Formula & Symmetry & System & experimental value & Method & Result \\
\hline
Cd$_{2}$SnGeAs$_{4}$ & No. 121 & - & - & DFT (r2SCAN) & density of states within about 0.2 eV of the Fermi level 0.065 states/eV per atom \\
cobalt distannide & No. 225 & (001) plane strained biaxially by -0.5% & - & SCAN+rVV10 & density of states within about 0.2 eV of the Fermi level 0.539 states/eV per atom; mean Fermi velocity 6.033 10⁵ m/s; energy relative to the unstrained cell 0.361 meV/atom; mean in-plane stress, positive in tension -1.033 GPa \\
vanadium disulfide & No. 166 & (0001) plane strained biaxially by +0.8% & - & PBEsol+SOC & density of states within about 0.2 eV of the Fermi level 0.668 states/eV per atom; largest spin moment on one atom 0.332 μB; largest orbital moment on one atom, in size 0.004 μB \\
Cr$_{2}$GaB & No. 194 & - & - & DFT (PBEsol) & density of states within about 0.2 eV of the Fermi level 0.877 states/eV per atom; shear modulus (Hill average) 119.6 GPa; Young's modulus (Hill average) 297.1 GPa; elastic constant C11 315.8 GPa; elastic constant C12 95.04 GPa; elastic constant C13 151.5 GPa \\
Ba$_{2}$HfTaO$_{6}$ & No. 225 & - & - & rMS-RPBEl & density of states within about 0.2 eV of the Fermi level 0.204 states/eV per atom \\
ScNbMoGa & P4mm & +1% biaxial strain in the (110) plane & - & r2SCAN-L & density of states within about 0.2 eV of the Fermi level 0.711 states/eV per atom; mean Fermi velocity 3.142 10⁵ m/s; energy relative to the unstrained cell 2.200 meV/atom; mean in-plane stress, positive in tension 1.822 GPa \\
3R-TaSe2 & R3m & - & - & r2SCAN+rVV10 & density of states within about 0.2 eV of the Fermi level 0.768 states/eV per atom; mean Fermi velocity 2.725 10⁵ m/s \\
CaAlF$_{6}$ & No. 225 & -0.75% uniaxial deformation along [111] & - & DFT (r2SCAN) & density of states within about 0.2 eV of the Fermi level 1.401 states/eV per atom; energy relative to the unstrained cell 0.049 meV/atom; uniaxial stress, positive in tension -0.141 GPa \\
Ta4Pd5Au & Cmmm & - & - & hybrid DFT (HSE06) & density of states within about 0.2 eV of the Fermi level 0.477 states/eV per atom \\
AgSn & No. 141 & - & - & DFT (PBEsol) & density of states within about 0.2 eV of the Fermi level 0.357 states/eV per atom; mean Fermi velocity 10.30 10⁵ m/s; Drude plasma energy (mean over directions) 7.205 eV; Drude plasma energy (in the basal plane) 6.978 eV; Drude plasma energy (along c) 7.638 eV; resistivity times mean free path, ρλ (mean over directions) 10.50 10⁻¹⁶ Ω m² \\
palladium silicide & No. 189 & - & - & DFT (PBEsol) & density of states within about 0.2 eV of the Fermi level 0.199 states/eV per atom \\
SrPd$_{2}$As$_{2}$ & No. 139 & - & - & DFT (PBEsol) & density of states within about 0.2 eV of the Fermi level 0.382 states/eV per atom \\
InAlNSb & No. 160 & - & - & HISS & density of states within about 0.2 eV of the Fermi level 0.326 states/eV per atom \\
Zr$_{2}$MoAu & No. 225 & - & - & hybrid DFT (HSE06) & density of states within about 0.2 eV of the Fermi level 0.692 states/eV per atom; mean Fermi velocity 4.382 10⁵ m/s; shear modulus (Hill average) 55.06 GPa; Young's modulus (Hill average) 148.0 GPa; elastic constant C11 218.9 GPa; elastic constant C12 128.0 GPa \\
MgWRu$_{2}$ & No. 123 & - & - & rSCAN & density of states within about 0.2 eV of the Fermi level 0.358 states/eV per atom; mean Fermi velocity 4.199 10⁵ m/s \\
Ba$_{2}$CoAuN & No. 123 & pressurized to 1.5 GPa & - & DFT (r2SCAN) & density of states within about 0.2 eV of the Fermi level 0.434 states/eV per atom \\
Ru$_{2}$Ni$_{3}$Ag & No. 123 & - & - & DFT (r2SCAN) & density of states within about 0.2 eV of the Fermi level 1.233 states/eV per atom \\
Bi$_{2}$Pd & No. 225 & - & - & revTPSS & density of states within about 0.2 eV of the Fermi level 0.336 states/eV per atom; mean Fermi velocity 8.581 10⁵ m/s \\
Pt2CuIn & Cmmm & - & - & optPBE-vdW & density of states within about 0.2 eV of the Fermi level 0.302 states/eV per atom; mean Fermi velocity 7.948 10⁵ m/s; Drude plasma energy (mean over directions) 5.836 eV; resistivity times mean free path, ρλ (mean over directions) 12.38 10⁻¹⁶ Ω m² \\
BaMg2ZnGa & I4mm & - & - & hybrid DFT (HSE06) & density of states within about 0.2 eV of the Fermi level 0.485 states/eV per atom \\
ZrRhPdCu & No. 47 & - & - & DFT (PBEsol) & density of states within about 0.2 eV of the Fermi level 0.206 states/eV per atom; mean Fermi velocity 3.994 10⁵ m/s; shear modulus (Hill average) 88.18 GPa; Young's modulus (Hill average) 229.7 GPa; Poisson's ratio (Hill average) 0.303; longitudinal speed of sound in a polycrystal 5.515 km/s \\
hexagonal Pd$_{2}$Ge & - & - & - & HSE12s & density of states within about 0.2 eV of the Fermi level 0.168 states/eV per atom \\
V$_{4}$NiGa & No. 65 & - & - & hybrid DFT (HSE06) & density of states within about 0.2 eV of the Fermi level 0.818 states/eV per atom \\
hcp metallic lead & No. 194 & hcp (A3) input geometry & Pb (Fm-3m): shear modulus 5.4 GPa (polycrystal, rolled), Young's modulus 16 GPa (thin rod), Poisson's ratio 0.431, longitudinal speed of sound 1960 m/s (298 K, rolled) & DFT (PBEsol) & density of states within about 0.2 eV of the Fermi level 0.536 states/eV per atom; mean Fermi velocity 11.92 10⁵ m/s; shear modulus (Hill average) 13.49 GPa; Young's modulus (Hill average) 37.01 GPa; Poisson's ratio (Hill average) 0.372; longitudinal speed of sound in a polycrystal 2.392 km/s \\